Simulation summary

Al3Ni2Y [Cmcm] by DFT-r2SCAN => mean atomic volume 15.9 Å³/atom
OSTi2 [P6_3/mmc] by DFT-PBE => volumetric mass density 4.90 g/cm3, energy of cohesion 6.03 eV per atom, total density of states (TDOS) at EF 0.24 per eV per atom
MnSO4 [Cmcm] by DFT-r2SCAN => volumetric mass density 3.46 g/cm3, formation energy ΔEcp relative to the most competing phases -82 meV atom⁻¹, energy of cohesion 4.65 eV per atom [experiment: density 3.46 g/cm³ (α, X-ray density, from lattice constants)]
HeSiO2 [R32] by PBE0 => magnetic moment per atom 0.00 μ_B/atom
AsCsMn2Po [P4/mmm] by r2SCAN+rVV10 => maximum local moment m_max 4.09 μ_B, magnetization 0.00 T, energy gain of the FM state over the most stable alternative spin configuration -319 meV per magnetic atom
As2Cd2Ra [P-3m1] by r2SCAN+rVV10 => formation enthalpy -0.74 eV per atom
SeTeV [P3m1] by DFT-r2SCAN => formation enthalpy -0.65 eV per atom
Be2SSe [Pna2_1] by DFT-HSE06 => calculated electronic band gap 4.30 eV
Cl5OP [P1] by r2SCAN+D4 => mean atomic volume 29.0 Å³/atom
Mn3O6Tl [C2/m] by DFT-HSE06 => calculated smallest valence-to-conduction band separation at the same k-point 2.06 eV
Ni2ScSn2V [P-4m2] by DFT-PBE => magnetic moment per atom 0.00 μ_B/atom
Ca2GeO6Ti [I4/m] by DFT-HSE06 => magnetic moment per atom 0.00 μ_B/atom
CH2SCl4 [P-1] by r2SCAN+D4 => formation enthalpy -0.27 eV per atom
BeP2O6 [P43212] by DFT-r2SCAN => high-frequency dielectric constant ε∞ (r2SCAN) 2.45
Ac2Cu2O5 [Pbam] by r2SCAN linear response => magnon bandwidth from linear-response theory 382 meV, paramagnetic Curie temperature θp from linear-response theory -252 K, linear-response magnon speed 179.4 km/s, molecular-field Néel point from a linear-response calculation 432 K
BeGeTa [P6_3/mmc] by DFT-r2SCAN => volumetric mass density 10.82 g/cm3, formation energy ΔEcp relative to the most competing phases 261 meV atom⁻¹, energy of cohesion 5.27 eV per atom, total density of states (TDOS) at EF 0.35 per eV per atom
SmTiO3Cl [C2/m] by DFT-PBE => volumetric mass density 4.90 g/cm3, formation energy ΔEcp relative to the most competing phases -15 meV atom⁻¹
La2SbAs [I41/amd] by DFT-r2SCAN => volumetric mass density 6.04 g/cm3, formation energy ΔEcp relative to the most competing phases 32 meV atom⁻¹, energy of cohesion 4.97 eV per atom, total density of states (TDOS) at EF 0.03 per eV per atom
Br6GeRb2 [P-3m1] by r2SCAN+rVV10 => calculated electronic band gap 1.03 eV
AuCs3Mn2O4 [Pmna] by DFT-r2SCAN => formation enthalpy -1.48 eV per atom
CsAu3S2 [P63/mmc] by HSEsol => calculated electronic band gap 2.10 eV
AlB4NO6 [P6_3mc] by DFT-r2SCAN => volumetric mass density 3.31 g/cm3, formation energy ΔEcp relative to the most competing phases -48 meV atom⁻¹, energy of cohesion 6.76 eV per atom
Na2Cu2Mn2Cl11 [P-1] by r2SCAN+U => magnetic moment per atom 0.41 μ_B/atom
Al3B4LuO12 [R32] by DFT-r2SCAN => magnetic moment per atom 0.00 μ_B/atom
HfNS [P-3m1] by DFT-r2SCAN => formation enthalpy -1.51 eV per atom
Cl5KSn2 [I4/mcm] by DFT-r2SCAN => volumetric mass density 3.33 g/cm3, formation energy ΔEcp relative to the most competing phases -9 meV atom⁻¹, energy of cohesion 3.18 eV per atom
Cr2FeNaO8 [C2/m] by DFT-r2SCAN => maximum local moment m_max 3.84 μ_B, magnetization 0.00 T, energy gain of the FM state over the most stable alternative spin configuration -17 meV per magnetic atom
LiAsTe2 [Cc] by DFT-r2SCAN => volumetric mass density 5.02 g/cm3, formation energy ΔEcp relative to the most competing phases 23 meV atom⁻¹, energy of cohesion 2.67 eV per atom
CsLuS3Zn [Cmcm] by DFT-r2SCAN => volumetric mass density 4.90 g/cm3, formation energy ΔEcp relative to the most competing phases -31 meV atom⁻¹, energy of cohesion 4.31 eV per atom
Ca2N3P [Cmce] by DFT-r2SCAN => volumetric mass density 3.38 g/cm3, formation energy ΔEcp relative to the most competing phases -228 meV atom⁻¹, energy of cohesion 4.98 eV per atom
IrMnNi2 [P4/mmm] by DFT-r2SCAN => magnetic moment per atom 1.18 μ_B/atom
Cu2O10P2U [C2/m] by DFT-r2SCAN => maximum local moment m_max 0.71 μ_B, magnetization 0.00 T, energy gain of the FM state over the most stable alternative spin configuration -13 meV per magnetic atom